At the HSE12 level, Pt_Pd in PdTl2 (I4/mcm, no. 140) (on 1 of 8 sublattice sites) shows a DOS within ~0.4 eV of E_F of 0.318 states/eV per atom.

According to optB88-vdW, Cd_In in In2LaPd3 (P6_3/mmc, no. 194) (dopant: Cd, 25%) has a DOS within ~0.4 eV of E_F of 0.530 states/eV per atom.

According to BLYP, Sn substituting for Ga (site 2 of 3) in La2CuGa4Al3 (C222) (1 in 12) has a DOS within ~0.4 eV of E_F of 0.357 states/eV per atom.

At the HSE06 hybrid DFT level, Nb_Ta in CrB-type BTa (dopant: Nb, 25%) shows a DOS within ~0.4 eV of E_F of 0.186 states/eV per atom.

At the AM05 level, Al_Zn (next to 4 Au and 4 Zn) in AuZn2Zr (F-43m, no. 216) (on 1 of 16 sublattice sites) shows a DOS within ~0.4 eV of E_F of 0.358 states/eV per atom.

At the GFN1-xTB (tight binding) level, Cl_Se (site 2 of 2) in NbS6Se2W3 (P3m1, no. 156) (on 1 of 8 sublattice sites) shows a DOS within ~0.4 eV of E_F of 0.278 states/eV per atom.

According to r2SCAN meta-GGA, Au_Cu in Ba2CuO4 (I4/mmm, no. 139) (on 1 of 5 sublattice sites) has a DOS within ~0.4 eV of E_F of 0.396 states/eV per atom.

According to DFT-LDA, W_Nb in Nb2TaZr (P4/mmm, no. 123) (dopant: W, 25%) has a DOS within ~0.4 eV of E_F of 1.369 states/eV per atom.

At the r2SCAN+rVV10 level, AgGe2In3Y3 (P31m, no. 157) shows a DOS within ~0.4 eV of E_F of 0.419 states/eV per atom.

At the r2SCAN+SOC level, C6Ti2V3Zr (P-1, no. 2) shows a DOS within ~0.4 eV of E_F of 0.396 states/eV per atom.

According to DFT (PBEsol), AuLaPt2 (Cmcm, no. 63) has a DOS within ~0.4 eV of E_F of 0.555 states/eV per atom.

According to TM, Cd_Al in Al2LaMgPt4 (R-3m, no. 166) (on 1 of 8 sublattice sites) has a DOS within ~0.4 eV of E_F of 0.403 states/eV per atom.

According to MS0, IrNZr3 (Cmcm, no. 63) has a DOS within ~0.4 eV of E_F of 0.566 states/eV per atom.

According to HSE06 hybrid DFT, neutral v_Mo (site 2 of 3) in AgMo7 (P4/mmm, no. 123) (32-site supercell) has a DOS within ~0.4 eV of E_F of 0.656 states/eV per atom.

At the r2SCAN meta-GGA level, Fe_Ni in NiRh2Ti (P4/mmm, no. 123) (on 1 of 8 sublattice sites) (remark: doubtful) shows a DOS within ~0.4 eV of E_F of 0.762 states/eV per atom, a spin polarisation near the Fermi level of 3.33 %, a total spin moment per cell of 0.425 Bohr magnetons and a largest local spin magnetic moment μ_spin of 3.262 Bohr magnetons.

At the r2SCAN meta-GGA level, neutral Va_V (14-fold site) in CGa2V6 (I4/mmm, no. 139) (36-site supercell) (remark: doubtful: the average over energy may be far from the value at the Fermi level itself, and can even change the other way) shows a DOS within ~0.4 eV of E_F of 0.738 states/eV per atom.